{"compound": "reactant complex of the gas-phase oxidative addition TaHCp2 + Si2H6 → TaH(SiH3)2Cp2", "system": "triplet", "method": "ωB97X-D3(BJ)", "Si-Si distance (bond that the reaction breaks) [Å]": 2.33, "Si-Si Mayer bond order (bond that the reaction breaks)": 0.94, "Ta-Si distance (shorter bond that the reaction forms) [Å]": 3.96, "Ta-Si Mayer bond order (shorter bond that the reaction forms)": 0.05, "Ta-Si distance (longer bond that the reaction forms) [Å]": 4.14, "Ta-Si Mayer bond order (longer bond that the reaction forms)": 0.03}
{"compound": "second transition state in the aqueous oxidation of the Si-Si bond of SiH(OSiH3)(SiH3)-SiH3 (a cluster model of silicon's native oxide) by H2O2 with NH3", "system": "3 further explicit waters, etchant at 1 mol/L, its parts already together, multistep oxidation; at this point: Si-O forms, Si-Si breaks, O-O breaks and H transfer", "method": "B3LYP-D4/C-PCM", "Si-Si distance (bond to the leaving group) [Å]": 2.488, "magnitude of the imaginary frequency [cm-1]": 400}
{"compound": "first transition state in the aqueous cleavage of the Si-Si bond of Si(OH)3-Si(SiH3)(GeH3)2 (a cluster model of SiGe) by OH⁻", "system": "3 further explicit waters, etchant at 1 mol/L, associative path; at this point: Si-O forms and H transfer", "method": "B3LYP-D4/C-PCM", "Si-Si distance (bond to the leaving group) [Å]": 2.341, "magnitude of the imaginary frequency [cm-1]": 186, "Si-O distance (forming bond) [Å]": 2.358, "angle between the forming bond and the bond to the leaving group [degrees]": 83}
{"compound": "earliest transition state on the aqueous H₂O₂ oxidation path of the Si-Si bond of the silicon cluster Si(SiH₃)(OH)₂-SiH₃", "system": "1 further explicit water, etchant at 1 mol/L, multistep oxidation; at this point: Si-O forms and 2 H transfers", "method": "B3LYP-D4/C-PCM", "Si-Si distance (bond to the leaving group) [Å]": 2.370, "magnitude of the imaginary frequency [cm-1]": 267, "Si-O distance (forming bond) [Å]": 1.898, "angle between the forming bond and the bond to the leaving group [degrees]": 83}
{"compound": "the intermediate in the aqueous oxidation of the Si-Si bond of SiF-Si at a corner of a ten-atom cage cut from silicon and capped with H, as on a (111) face (a cluster model of silicon) by H2O2 with HF", "system": "3 further explicit waters, etchant at 1 mol/L, its parts already together, multistep oxidation; at this point: adduct", "method": "B3LYP-D4/C-PCM", "remark": "a structure keeps a stray imaginary mode", "Si-Si distance (bond to the leaving group) [Å]": 2.486, "Si-O distance (new bond) [Å]": 1.768, "angle between the new bond and the bond to the leaving group [degrees]": 77}
{"compound": "the first transition state in the aqueous cleavage of the Si-Si bond of SiH(SiH3)(OH)-SiH3 (a cluster model of silicon) by OH⁻ with N(CH3)4⁺", "system": "3 further explicit waters, etchant at 1 mol/L, its parts already together, associative path; at this point: Si-O forms and H transfer", "method": "B3LYP-D4/C-PCM", "Si-Si distance (bond to the leaving group) [Å]": 2.349, "magnitude of the imaginary frequency [cm-1]": 377, "Si-O distance (forming bond) [Å]": 2.666, "angle between the forming bond and the bond to the leaving group [degrees]": 76}
{"compound": "TS2 for aqueous cleavage of the Si-Si bond of Si(OH)₃-SiH₂SiH₃ (silicon cluster model) by HF₂⁻", "system": "3 further explicit waters, etchant at 1 mol/L, associative path; at this point: Si-Si breaks and H transfer", "method": "B3LYP-D4/C-PCM", "Si-Si distance (bond to the leaving group) [Å]": 3.320, "magnitude of the imaginary frequency [cm-1]": 45}
{"compound": "intermediate in the aqueous oxidation of the Si-Si bond of SiF3-SiH2CH3 (a cluster model of carbon-doped silicon) by HO2⁻", "system": "3 further explicit waters, etchant at 1 mol/L, multistep oxidation; at this point: adduct", "method": "B3LYP-D4/C-PCM", "Si-Si distance (bond to the leaving group) [Å]": 2.364, "Si-O distance (new bond) [Å]": 1.779, "angle between the new bond and the bond to the leaving group [degrees]": 85}
{"compound": "first transition state in the aqueous cleavage of the Si-Si bond of SiF3-SiH2BH3⁻ (a cluster model of boron-doped silicon) by water", "system": "3 further explicit waters, in pure water, associative path; at this point: Si-O forms and 2 H transfers", "method": "B3LYP-D4/C-PCM", "Si-Si distance (bond to the leaving group) [Å]": 2.351, "magnitude of the imaginary frequency [cm-1]": 584, "Si-O distance (forming bond) [Å]": 1.803, "angle between the forming bond and the bond to the leaving group [degrees]": 95}
{"compound": "first transition state in the aqueous oxidation of the Si-Si bond of SiH2F-SiH3 (a cluster model of silicon) by peracetic acid with HF", "system": "3 further explicit waters, etchant at 1 mol/L, its parts already together, multistep oxidation; at this point: Si-O forms and H transfer", "method": "B3LYP-D4/C-PCM", "Si-Si distance (bond to the leaving group) [Å]": 2.358, "magnitude of the imaginary frequency [cm-1]": 442, "Si-O distance (forming bond) [Å]": 2.143, "angle between the forming bond and the bond to the leaving group [degrees]": 81}
{"compound": "the first transition state in the aqueous oxidation of the Si-Si bond of SiH(SiH3)2-SiH3 (a cluster model of silicon) by H2O2", "system": "6 further explicit waters, etchant at 1 mol/L, multistep oxidation; at this point: Si-O forms and 2 H transfers", "method": "B3LYP-D4/C-PCM", "Si-Si distance (bond to the leaving group) [Å]": 2.352, "magnitude of the imaginary frequency [cm-1]": 554}
{"compound": "transition state 2 for oxidative attack of aqueous HO₂⁻ on the Si-Si bond of the Si model cluster SiF₃-SiH₂F", "system": "3 further explicit waters, etchant at 1 mol/L, multistep oxidation; at this point: Si-O forms, Si-O breaks and H transfer", "method": "B3LYP-D4/C-PCM", "Si-Si distance (bond to the leaving group) [Å]": 2.378, "magnitude of the imaginary frequency [cm-1]": 590}